reaction cyclo[C(C(C)(CH2))CCC(CH2)CHCH]* → cyclo[C(CH2)CCCCHCH]* + CH2CC* on Ru(10-15)
functional: harmonic transition-state theory on r2SCAN+rVV10//rev-vdW-DF2
remark: the same calculation in rev-vdW-DF2 missed its lab check on barriers
log10(k_f/s⁻¹) at 200 °C: -2.9
log10(k_f/s⁻¹) at 300 °C: 0.0
log10(k_f/s⁻¹) at 400 °C: 2.0
log10 k_b (s⁻¹ per site, unit coverages) at 300 °C: 3.3

dissociation of adsorbed NiO(Me-amd) into adsorbed NiO and adsorbed Me-amd on Ni(111), Me-amd: N,N'-dimethylacetamidinate
functional: harmonic transition-state theory on optB88-vdW//rev-vdW-DF2
remark: the same calculation in rev-vdW-DF2 missed its lab check on barriers
log10(k_f/s⁻¹) at 200 °C: 5.4
log10(k_f/s⁻¹) at 300 °C: 6.9
log10(k_f/s⁻¹) at 400 °C: 7.9
log10 k_b (s⁻¹ per site, unit coverages) at 300 °C: 11.2